Simulation summary

Q: What does hybrid DFT (HSE06) give for Bi substituting for S (site 1 of 6) in MgCd2S3 in P3m1 (1 in 18) (remark: doubtful: it includes the strain energy of another functional's geometry)?
A: The substitution energy E<sub>sub</sub> is 4.09 eV.

Task: estimate the DFT (r2SCAN) result for N substituting for O (1-fold site) in SrCaS2O8 in P-3m1 (1 in 24).
Answer: substitution energy E<sub>sub</sub> 5.43 eV

Task: estimate the DFT (LDA) result for Ge substituting for Ga (9-fold site) in Mg2Ga in P31c (1 in 18) (remark: doubtful: it includes the strain energy of another functional's geometry).
Answer: substitution energy E<sub>sub</sub> -0.05 eV

Q: What does MACE-MPA-0 (machine-learned potential) give for an aluminum-on-tin substitution (Al<sub>Sn</sub>) (site 2 of 4) in monoclinic La3 Ru2 Sn7 in P2/m, No. 10 (substituted fraction x = 1/14)?
A: The substitution energy E<sub>sub</sub> is 0.21 eV.